DFT results

## rhombohedral Bi3SbTe6 in R-3m, hole self-trapping
r2SCAN+rVV10 results
remark: no self-trapped carrier was found
trapping energy: 0.00 eV

## tetragonal AuAlSe2 in P42/m, (211) surface, Al-terminated, with Se beneath, from the bulk band edges
HSE06 results
electron affinity: 3.22 eV

## triclinic C10H20CaN2O8S2 in P-1, (112) surface, O-terminated, with H beneath
r2SCAN+rVV10 results
outer atoms move out from slab middle (O): 0.19 Å

## tetragonal Al2CS in I-42d, V_S
r2SCAN with HSE06 band edges results
remark: further charges may be stable
zero phonon line (hole capture at charge +1): 1.41 eV
relaxation energy (hole capture at charge +1): 0.63 eV
mean phonon energy (hole capture at charge +1): 42 meV
lower bound on the Huang Rhys factor (hole capture at charge +1): 15.1
classical barrier to nonradiative capture (hole capture at charge +1): 0.24 eV
emission peak if radiative (hole capture at charge +1): 0.78 eV

## tetragonal SrMg3SiN4 in I41/a, Eu_Sr
HSE06 results
transition level above valence band (+1/0): 1.13 eV
transition level below conduction band (+1/0): 2.64 eV
transition level above valence band (0/-1): 3.74 eV
transition level below conduction band (0/-1): 0.02 eV

## cubic GaAl3As4 in P-43m, small electron polaron
r²SCAN results
remark: no self-trapped carrier was found
trapping energy: 0.00 eV

## monoclinic Tl3Br7F in Cm
r2SCAN+rVV10 results
calculated layer band gap: 0.00 eV

## marcasite FeTe2 in Pnnm, Sb on Te's site
HSE06 results
transition level above valence band (0/-1): 0.00 eV
transition level below conduction band (0/-1): 1.09 eV

## A-type La2O3, Sr_La–N_O
HSE06 results
remark: the host may rearrange around N_O–Sr_La(+4); N_O–Sr_La(+4) may not be converged
transition level above valence band (+4/+3): 1.48 eV
transition level below conduction band (+4/+3): 3.82 eV

## thortveitite (Sc2Si2O7) in C2/m, V_Sc
HSE06 results
transition level above valence band (-2/-3): 2.14 eV
transition level below conduction band (-2/-3): 4.25 eV

## orthorhombic SrNb6O16 in Amm2, (010) surface, Nb2O2-terminated, with O beneath, from the bulk band edges
HSE06 results
ionization potential: 7.07 eV

## rhombohedral GaGeTe in R-3m, V_Ga
r2SCAN+rVV10 with HSE06 band edges results
remark: further charges may be stable
transition level above valence band (0/-1): 0.03 eV
transition level below conduction band (0/-1): 0.87 eV
transition level above valence band (-1/-2): 0.64 eV
transition level below conduction band (-1/-2): 0.26 eV
transition level above valence band (-2/-3): 0.67 eV
transition level below conduction band (-2/-3): 0.22 eV

## CsSb2F7 in C2/c, (010) surface, ending in 2 F over F, from the bulk band edges
HSE06 results
electron affinity: 2.27 eV

## HgCdS2 in R3m, (01-18) surface, ending in HgCdS2 over HgCdS2, from the bulk band edges
HSE06 results
ionization potential: 6.28 eV

## Rb2Pt(CN)4 in Imma, O on N's site, site 8i at 0.22 0.25 0.97
r2SCAN with HSE06 band edges results
unpaired electrons (charge +1): 0.00
unpaired electrons (charge 0): 1

## orthorhombic CaFeOSe in Cmc21, (110) surface, O-terminated, with Fe beneath, from the bulk band edges
HSE06 results
ionization potential: 5.67 eV

## trigonal NiMnSe2 in P-3m1, (10-10) surface, Se-terminated, with NiMn beneath
r²SCAN results
surface energy: 0.63 J/m²

## orthorhombic Ca3AlP3 in Pnma, Al_Ca, 4c site at fractional coordinates (0.27, 0.25, 0.29), growth optimized for forming this defect
r2SCAN with HSE06 band edges results
formation energy with Fermi level at valence band top (charge +1): 0.14 eV
formation energy with Fermi level at valence band top (charge 0): 1.68 eV

## o-HfO2 in Pca21, Zr_Hf–Mg_Hf
PBE0 results
remark: the host may rearrange around Mg_Hf(0)
binding energy (positive if they attract) (Mg_Hf(0) + Zr_Hf(0) → Mg_Hf–Zr_Hf(0)): 0.53 eV

## Ca4In2N in I41/amd, (103) surface, ending in Ca2In over Ca2InN
r²SCAN results
outer atoms move out from slab middle (In): -0.20 Å
outer atoms move out from slab middle (Ca): -0.16 Å

## Cs2Sn(NH2)6 in P-3, Eu on Sn's site, in equilibrium with the phases into which the crystal would decompose
r2SCAN+rVV10 with HSE06 band edges results
remark: further charges may be stable
formation energy with Fermi level in mid gap: 1.02 eV

## Ba2CaC6O6N6 in R-3, (01-15) surface, ending in O over O and N, from the bulk band edges
HSE06 results
ionization potential: 7.16 eV

## orthorhombic BaYAuTeSe2 in Cmcm, (130) surface, Au-terminated, with Ba beneath, from the bulk band edges
HSE06 results
ionization potential: 4.04 eV

## 2H delafossite YCuO2
r²SCAN results
energy of formation: -2.59 eV per atom